DFT-PBE gives TiTaC2 in R-3m an electronic density of states near the Fermi level (within about 0.4 eV) of 0.291 states/eV per atom.